HSE06 on r²SCAN geometries predicts that an In atom (neighbours O at 2.08, 2.09, 2.12, 2.16 and 2.18 Å; nearest metal Zn at 2.94 Å; 5.31 Å from the defect) at an O vacancy (charge +1; the missing O was bonded to 3 In and 1 Zn; nearest metals In at 1.9 Å, Zn at 2.2 Å, In at 2.5 Å, In at 2.8 Å and In at 2.9 Å) in underdense amorphous InGaZnO4 of density 5.53 g/cm³ (remark: not checked against measurements; a learned potential made the glass; this method's Ga and In couplings were 30 to 70% too small in two measured radicals; the isotropic part lacks core polarization; this form is never the stable one in HSE06) has an isotropic ¹¹⁵In hyperfine coupling of 142 MHz, a principal ¹¹⁵In hyperfine value (smallest in size) of 138 MHz, a principal ¹¹⁵In hyperfine value (middle in size) of 138 MHz and a principal ¹¹⁵In hyperfine value (largest in size) of 150 MHz.
r²SCAN ΔSCF gives the sulfur-zirconium pair (S_{O}–Zr_{Si}) in alpha-quartz silicon(IV) oxide [#154] (charge 0, atom: S with 1 Si at 2.05 Å and 1 Zr at 2.40 Å, part of the defect) (remark: such values missed their lab check, which had only other elements) a core-level S 2p binding-energy shift (relative to S on O's site at charge 0) of -0.63 eV, an initial-state part of the S 2p shift (relative to S on O's site at charge 0) of -0.35 eV and a final-state (screening) part of the S 2p shift (relative to S on O's site at charge 0) of -0.28 eV.